Simulation summary

[ωB97M-V//r2SCAN+rVV10] α-cristobalite SiO2(101) with 4.9 single silanols per nm², reaction O-GaMe2* + O3 → O-GaMe(OOOMe)* (oxidant's insertion; following O-H* + GaMe3 → O-GaMe2* + CH4; the grafted Ga is bonded to one O and one OH of the surface), 1.63 nm² cell (remark: not checked against measurements; a higher saddle may lie on the way; a lower path may exist; one determinant describes ozone poorly; the saddle covers only a later part of the step; the saddle covers only part of the step; the saddle may be that of another motion): activation energy for the back reaction = 2.74 eV